Task: estimate the RPBE//r2SCAN+rVV10 result for the etch step (*O)3Si(OH) + HF(g) + H2O(g) → (*O)3SiF + H2O(g) + H2O(g) (HF replacing OH, with H2O as the proton's relay) on OH-terminated a-SiO2, 4.1 OH/nm² (site with one Si atom initially bonded to four O atoms (1.60, 1.63, 1.64, 1.64 Å), 1.45 nm² surface cell) (remark: r2SCAN+rVV10 missed its lab check on barriers; one patch of a glass that a learned potential made; one site of one small amorphous model; the surface is metastable, as it has a lower form).
Answer: reaction barrier with respect to the adsorbed reactant 1.01 eV, transition-state energy vs. reactants at infinite separation 0.23 eV, backward barrier from the adsorbed product state 1.02 eV and overall barrier including desorption (largest rise from any state to a later one) 1.01 eV

Q: What does r2SCAN+rVV10 give for the etch step (*Si)2GeCl2 + HCl(g) → (*Si)GeCl3 + *SiH (HCl breaking the Ge-Si back bond; once the site has reacted with 1 Cl2; Ge in place of the reacting Si atom) on Cl-terminated Si(100)-(2×1), one Cl per dimer atom (surface area of 1.18 nm² per cell) (remark: this method missed its lab check on barriers; a lower path may exist; includes the strain of a crowded layer)?
A: The reaction barrier with respect to the adsorbed reactant is 1.64 eV, the transition-state energy vs. reactants at infinite separation is 1.38 eV and the activation energy of the reverse reaction is 2.11 eV.